Simulation summary

- tetragonal copper dialuminide (#140), pair of substitutional silicon (replacing copper) and interstitial carbon atoms, θ phase structure, 96-site supercell: PBEsol on rescaled r²SCAN geometries (remark: not checked against measurements; the lone Si has another site of nearly the same energy; may not be converged with the k-mesh) binding energy of the lowest-energy configuration found (positive = attractive) 0.003 eV
- individual V atom on a free-standing 1H-TaS2 monolayer in which O occupies one S site of the upper S plane: RPBE on rev-vdW-DF2 geometries (remark: the same calculation in r2SCAN+rVV10 missed its lab check) −ΔE_ads at the most stable site, relative to the free atom 4.87 eV, energy at the penetration transition state, referenced to the free atom -2.14 eV, relative energy of the deepest site (zero: adatom on pristine sheet) -0.24 eV, saddle-point energy for permeation through the sheet, relative to an adatom on the pristine sheet 2.49 eV
- hexagonal ruthenium metal (#194), pair of substitutional silicon (replacing ruthenium) and interstitial nitrogen atoms, 96-site supercell, 3.39 Å apart, sharing 3 host neighbours, N beside 6 Ru: RPBE on rescaled r²SCAN geometries (remark: not checked against measurements; the interaction reaches far, so further shells and periodic images may matter) binding energy E_b (positive values indicate an attractive interaction) 0.126 eV
- cubic molybdenum (#229), defect pair of silicon and off-center fluorine, each replacing one molybdenum atom,, 108-site supercell: PBEsol on rescaled r²SCAN geometries (remark: the same calculation in r2SCAN missed its lab check on indium's pairs in Cu and Ag; may include binding to the vacancy beside F) binding energy of the lowest-energy configuration found (positive = attractive) 0.328 eV
- one Cs atom on free-standing monolayer GaS with one S vacancy in the upper face: HSE06+rVV10 on r²SCAN+rVV10 geometries (remark: the same calculation in r2SCAN+rVV10 missed its lab check) −ΔE_ads at the most stable site, relative to the free atom 2.47 eV, energy at the penetration transition state, referenced to the free atom 2.71 eV, relative energy of the deepest site (zero: adatom on pristine sheet) -1.02 eV, saddle-point energy for permeation through the sheet, relative to an adatom on the pristine sheet 4.16 eV
- cubic iridium (#225), off-center F_Ir paired with off-center O_Ir, 108-site supercell, 2.28 Å apart, on lattice sites 2.72 Å apart, sharing no host neighbours, F beside 2 Ir, O beside 3 Ir: PBEsol on rescaled r²SCAN geometries (remark: the same calculation in r2SCAN missed its lab check on indium's pairs in Cu and Ag; may include binding to the vacancies beside the guests; the interaction reaches far, so further shells and periodic images may matter) binding energy E_b (positive values indicate an attractive interaction) 1.365 eV
- one Sc atom on free-standing monolayer InSe with one Se vacancy in the upper face: rev-vdW-DF2 on r²SCAN+rVV10 geometries (remark: the same calculation in r2SCAN+rVV10 missed its lab check; a lower state that displaces an atom of the sheet isn't counted) −ΔE_ads at the most stable site, relative to the free atom 3.56 eV, relative energy of the deepest site (zero: adatom on pristine sheet) -0.33 eV
- one N atom on free-standing single-layer 1H-MoS2 bearing one top-face O-for-S substitution: r²SCAN+rVV10 (remark: barely checked against measurements) energy required to remove the atom from its most stable site to the free-atom state 1.26 eV
- one Cd atom on suspended single-layer 1H-WSe2 with a pair of neighbouring V_Se in the upper face: RPBE on r²SCAN+rVV10 geometries (remark: the same calculation in r2SCAN+rVV10 missed its lab check) −ΔE_ads at the most stable site, relative to the free atom -0.72 eV, energy at the penetration transition state, referenced to the free atom 4.75 eV, relative energy of the deepest site (zero: adatom on pristine sheet) 0.58 eV, saddle-point energy for permeation through the sheet, relative to an adatom on the pristine sheet 4.60 eV
- Pb adatom on a free-standing h-BN monolayer with a 21.8° 5-7 grain boundary with N-N bonds: RPBE on r²SCAN+rVV10 geometries (remark: the same calculation in r2SCAN+rVV10 missed its lab check) −ΔE_ads at the most stable site, relative to the free atom 1.08 eV, energy at the penetration transition state, referenced to the free atom 3.98 eV, relative energy of the deepest site (zero: adatom on pristine sheet) -1.06 eV, saddle-point energy for permeation through the sheet, relative to an adatom on the pristine sheet 3.99 eV
- one vanadium atom on an unsupported, defect-free monolayer of 1T-PtS2: rev-vdW-DF2 on r²SCAN+rVV10 geometries (remark: the same calculation in r2SCAN+rVV10 missed its lab check; at its deepest site the atom has taken the place of one Pt, which it pushed off) −ΔE_ads at the most stable site, relative to the free atom 5.06 eV
- cubic copper (#225), Mg-P complex formed by replacing two Cu atoms with one Mg and one P, 108-site supercell, 2.67 Å apart, on lattice sites 2.53 Å apart, sharing 4 host neighbours: DFT (r2SCAN) (remark: this method missed its lab check on indium's pairs in Cu and Ag) binding energy E_b (positive values indicate an attractive interaction) 0.055 eV
- one Ca atom on free-standing monolayer GaS with one S vacancy in the upper face: r²SCAN+rVV10 (remark: this method missed its lab check; a lower state that displaces an atom of the sheet isn't counted) −ΔE_ads at the most stable site, relative to the free atom 3.01 eV, energy change on moving one Ca atom from the bulk to its most stable site -0.77 eV, relative energy of the deepest site (zero: adatom on pristine sheet) -1.20 eV
- V adatom on a free-standing h-BN monolayer with a 21.8° 5-7 grain boundary with N-N bonds: rev-vdW-DF2 on r²SCAN+rVV10 geometries (remark: the same calculation in r2SCAN+rVV10 missed its lab check) −ΔE_ads at the most stable site, relative to the free atom 3.01 eV, energy at the penetration transition state, referenced to the free atom -0.11 eV, relative energy of the deepest site (zero: adatom on pristine sheet) -2.24 eV, saddle-point energy for permeation through the sheet, relative to an adatom on the pristine sheet 0.66 eV
- single Ca atom on freestanding 1H-MoTe2 monolayer with an Te divacancy formed by removing the top and bottom Te atoms of one column: r²SCAN+rVV10 (remark: this method missed its lab check) −ΔE_ads at the most stable site, relative to the free atom 3.43 eV, energy at the penetration transition state, referenced to the free atom -2.39 eV, energy change on moving one Ca atom from the bulk to its most stable site -1.19 eV, energy relative to bulk Ca at the transition state for passing through -0.16 eV, relative energy of the deepest site (zero: adatom on pristine sheet) -2.03 eV, saddle-point energy for permeation through the sheet, relative to an adatom on the pristine sheet -1.00 eV
- Sc adatom on a free-standing h-BN monolayer with a 21.8° 5-7 grain boundary with N-N bonds: RPBE on r²SCAN+rVV10 geometries (remark: the same calculation in r2SCAN+rVV10 missed its lab check) −ΔE_ads at the most stable site, relative to the free atom 3.34 eV, relative energy of the deepest site (zero: adatom on pristine sheet) -3.40 eV
- individual V atom on a free-standing 1H-MoSe2 monolayer in which O occupies one Se site of the upper Se plane: r²SCAN+rVV10 (remark: this method missed its lab check; a lower state that displaces an atom of the sheet isn't counted) −ΔE_ads at the most stable site, relative to the free atom 2.62 eV, energy change on moving one V atom from the bulk to its most stable site 2.29 eV, relative energy of the deepest site (zero: adatom on pristine sheet) -0.64 eV
- orthorhombic nickel monosilicide (#62), pair of carbon atoms substituting for nickel in off-center positions, MnP type structure, 96-site supercell, 3.23 Å apart, on lattice sites 3.34 Å apart, sharing 1 host neighbour, each C beside 4 Si and 1 Ni: RPBE on rescaled r²SCAN geometries (remark: not checked against measurements; may include binding to the vacancy beside C; the interaction reaches far, so further shells and periodic images may matter) binding energy E_b (positive values indicate an attractive interaction) -0.050 eV
- one B atom on free-standing monolayer 1H-MoS2 with two S vacancies, one in each face and as close as they can be: HSE06-D3(BJ) on r²SCAN+rVV10 geometries (remark: barely checked against measurements) energy required to remove the atom from its most stable site to the free-atom state 5.93 eV, change in adsorption energy from the pristine sheet to the deepest site, negative if more strongly bound -2.97 eV
- single Sr atom on suspended single-layer GaS with one V_S in the top face: r²SCAN+rVV10 (remark: this method missed its lab check) −ΔE_ads at the most stable site, relative to the free atom 3.09 eV, energy at the penetration transition state, referenced to the free atom -0.75 eV, energy change on moving one Sr atom from the bulk to its most stable site -1.12 eV, energy relative to bulk Sr at the transition state for passing through 1.23 eV, relative energy of the deepest site (zero: adatom on pristine sheet) -1.42 eV, saddle-point energy for permeation through the sheet, relative to an adatom on the pristine sheet 0.93 eV
- lone vanadium adatom on suspended monolayer 1H-WSe2 with one W vacancy and its entire first Se coordination shell of six atoms also vacant: RPBE on r²SCAN+rVV10 geometries (remark: the same calculation in r2SCAN+rVV10 missed its lab check; includes a lasting relaxation of the sheet; the empty opening is metastable) −ΔE_ads at the most stable site, relative to the free atom 6.00 eV, energy at the penetration transition state, referenced to the free atom -5.36 eV, relative energy of the deepest site (zero: adatom on pristine sheet) -4.84 eV, saddle-point energy for permeation through the sheet, relative to an adatom on the pristine sheet -4.21 eV
- free-standing monolayer 1H-MoS2 with one Re_Mo substitutional defect and one adsorbed Hf atom: r²SCAN+rVV10 (remark: this method missed its lab check; a lower state that displaces an atom of the sheet isn't counted) −ΔE_ads at the most stable site, relative to the free atom 4.61 eV, energy change on moving one Hf atom from the bulk to its most stable site 2.08 eV, relative energy of the deepest site (zero: adatom on pristine sheet) -1.81 eV
- free-standing monolayer 1H-MoS2 with one Nb_Mo substitutional defect and one adsorbed Cs atom: RPBE on r²SCAN+rVV10 geometries (remark: the same calculation in r2SCAN+rVV10 missed its lab check) −ΔE_ads at the most stable site, relative to the free atom 3.29 eV, energy at the penetration transition state, referenced to the free atom 12.36 eV, relative energy of the deepest site (zero: adatom on pristine sheet) -1.91 eV, saddle-point energy for permeation through the sheet, relative to an adatom on the pristine sheet 13.74 eV
- one S atom on a free-standing trigonal prismatic (1H) WSe2 monolayer with one top-plane Se atom removed: rev-vdW-DF2 on r²SCAN+rVV10 geometries (remark: barely checked against measurements) energy required to remove the atom from its most stable site to the free-atom state 6.42 eV, change in adsorption energy from the pristine sheet to the deepest site, negative if more strongly bound -4.63 eV
- one N atom on free-standing graphene with a six-atom hole (one ring): HSE06-D3(BJ) on r²SCAN+rVV10 geometries (remark: barely checked against measurements) energy required to remove the atom from its most stable site to the free-atom state 6.89 eV, adsorption energy referenced to ½ N2, at the deepest site -2.02 eV, change in adsorption energy from the pristine sheet to the deepest site, negative if more strongly bound -6.48 eV
- cubic aluminum (#225), pair of substitutional molybdenum (replacing aluminum) and interstitial oxygen atoms, 108-site supercell, 4.31 Å apart, sharing 1 host neighbour, O beside 4 Al: PBEsol on rescaled r²SCAN geometries (remark: not checked against measurements; may not be converged with the k-mesh) binding energy E_b (positive values indicate an attractive interaction) 0.047 eV
- one Nb atom on free-standing pristine monolayer 1T-HfSe2: rev-vdW-DF2 on r²SCAN+rVV10 geometries (remark: the same calculation in r2SCAN+rVV10 missed its lab check; may not be converged) −ΔE_ads at the most stable site, relative to the free atom 4.94 eV, energy at the penetration transition state, referenced to the free atom -3.28 eV
- individual Zn atom on a free-standing 1H-MoTe2 monolayer in which O occupies one Te site of the upper Te plane: HSE06+rVV10 on r²SCAN+rVV10 geometries (remark: the same calculation in r2SCAN+rVV10 missed its lab check) −ΔE_ads at the most stable site, relative to the free atom 0.58 eV, energy at the penetration transition state, referenced to the free atom 1.55 eV, relative energy of the deepest site (zero: adatom on pristine sheet) -0.33 eV, saddle-point energy for permeation through the sheet, relative to an adatom on the pristine sheet 1.80 eV
- cubic ruthenium aluminide (#221), H-O interstitial pair, CsCl type structure, 108-site supercell, 2.30 Å apart, sharing 1 host neighbour, H beside 2 Ru and 2 Al, O beside 2 Al and 2 Ru: DFT (r2SCAN) (remark: not checked against measurements) binding energy E_b (positive values indicate an attractive interaction) 0.024 eV
- one Ca atom on free-standing monolayer 1T-HfS2 with one S vacancy in the upper face: HSE06+rVV10 on r²SCAN+rVV10 geometries (remark: the same calculation in r2SCAN+rVV10 missed its lab check; a site away from the opening is lower) −ΔE_ads at the most stable site, relative to the free atom 3.26 eV, relative energy of the deepest site (zero: adatom on pristine sheet) -0.01 eV
- cubic cobalt (#225), C-N interstitial pair, 108-site supercell, 2.65 Å apart, sharing 2 host neighbours, C beside 6 Co, N beside 6 Co: PBEsol on rescaled r²SCAN geometries (remark: not checked against measurements) binding energy E_b (positive values indicate an attractive interaction) -0.191 eV